Simulation summary

We ran DFT-HSE06 on vacancy-ordered double perovskite cesium titanium bromide and found that its mean atomic volume is 36.6 A^3/atom.
When ScNb2B4 [Immm, #71] is calculated with PET-OMAD-S (machine-learned potential), the mean atomic volume is 10.5 A^3/atom.